DFT results

Compound	Space group	System	Method	Result
C8H26Al2N4	P-1	at 4.5 GPa	r²SCAN+D3(BJ)	longest distance from Al to its first shell of neighbours 1.571 Å; change in volume -18.72 %
monoclinic Na₂Al₂As₃	P2₁/c	(010)-plane biaxial strain: +1.2%	HSE06	longest distance from Al to its first shell of neighbours 2.577 Å; strain normal to the (010) plane -0.525 %
orthorhombic NdNiAl₂	Cmcm	under uniaxial strain of +2% in the [001] direction	PBEsol	longest distance from Al to its first shell of neighbours 2.764 Å
Pd6CoAl2	Fmmm	-1% biaxial strain in the (001) plane	PBEsol	longest distance from Al to its first shell of neighbours 2.984 Å; strain normal to the (001) plane 1.282 %
Al6Te7Se	Pm	at 0.5 GPa	r²SCAN+D3(BJ)	longest distance from Al to its first shell of neighbours 3.308 Å; change in volume -2.047 %
orthorhombic Fe₁₄AlSn	Cmmm	-	PBEsol	longest distance from Al to its first shell of neighbours 2.908 Å
beta-silver aluminium oxide	-	-	r2SCAN	longest distance from Al to its first shell of neighbours 1.763 Å
monoclinic Mn₂Co₂Al₇	C2/m	(001)-plane biaxial strain: -1%	r2SCAN	longest distance from Al to its first shell of neighbours 2.853 Å; strain normal to the (001) plane 0.575 %
orthorhombic CoAl₂SO₈	Cmmm	(001)-plane biaxial strain: -1.6%	HSE06	longest distance from Al to its first shell of neighbours 1.965 Å; strain normal to the (001) plane 0.718 %
orthorhombic Ag₂Al	Pmmn	(001)-plane biaxial strain: -1.5%	r2SCAN	longest distance from Al to its first shell of neighbours 2.923 Å; strain normal to the (001) plane 1.498 %
monoclinic ordered In₀.₅Al₀.₂₅Ga₀.₂₅S	C2	under 6 GPa pressure	PBEsol	longest distance from Al to its first shell of neighbours 2.257 Å; change in volume -15.81 %
orthorhombic Ti₆W₅Al	Immm	under uniaxial strain of +1.5% in the [100] direction	r2SCAN	longest distance from Al to its first shell of neighbours 3.204 Å; mean transverse strain -0.489 %
orthorhombic Ti₂CrCoPt₂Al₂	Pmmm	under uniaxial strain of +0.75% in the [100] direction	PBEsol	longest distance from Al to its first shell of neighbours 3.090 Å; mean transverse strain -0.259 %
Al3B4P5As2	Imm2	-	r2SCAN	longest distance from Al to its first shell of neighbours 2.377 Å
triclinic CuAgAl₂Te₄	P1	(001)-plane biaxial strain: +1%	HSE06	longest distance from Al to its first shell of neighbours 2.827 Å; strain normal to the (001) plane -0.740 %
orthorhombic Co₃Cu₃Al₂	Amm2	(001)-plane biaxial strain: +1.5%	PBEsol	longest distance from Al to its first shell of neighbours 2.591 Å; strain normal to the (001) plane -1.336 %
Al3GaP4S12Se4	P1	+0.5% biaxial strain in the (001) plane	r2SCAN	longest distance from Al to its first shell of neighbours 2.398 Å; strain normal to the (001) plane -0.393 %